Calculated properties

1. tetragonal CaNbGa4S in P4/nmm: r2SCAN energy of formation -0.72 eV per atom
2. trigonal Pd2Cu in P-3m1, (01-11)-oriented surface: r2SCAN work function 5.11 eV
3. hexagonal Zr2TaInC2 in P6_3/mmc: r2SCAN density 8.85 g/cm³, cohesive energy 6.99 eV/atom, states at Fermi level 0.253 per eV per atom
4. hexagonal AuMo2CO2 in P-6m2: r2SCAN volume 13.1 Å³ per atom
5. orthorhombic AgPSe in Pnma, (100)-oriented surface: r2SCAN work function 4.56 eV
6. triclinic CsSc22C17 in P-1: a learned potential, on a structure that the potential relaxed and DFT didn't volume by a learned potential, on a structure that it relaxed and DFT didn't 15.46 Å³ per atom, formation energy by a learned potential, on a structure that it relaxed and DFT didn't -0.504 eV per atom, energy above rivals by a learned potential, on a structure that it relaxed and DFT didn't 119 meV per atom
7. Ba7SiO4(BO3)3Br in P63mc: r2SCAN+rVV10 shear modulus 34 GPa, Young's modulus 88 GPa
8. hexagonal LiBa3SiTe4I3 in P6_3, (10-10)-oriented surface: r2SCAN surface energy 0.23 J/m²
9. monoclinic Zn2As2O7 in C2/c, (100)-oriented surface: r2SCAN ionization potential 7.99 eV
10. trigonal CsTi28B32O8N8 in P3m1: r2SCAN+rVV10 net moment 0.00 μB per atom
11. rhombohedral Zn2TeS in R3m: r2SCAN density 5.03 g/cm³, energy above competing phases 84 meV/atom, cohesive energy 2.72 eV/atom
12. monoclinic V32N3 in P2/m, (001)-oriented surface: r2SCAN work function 4.70 eV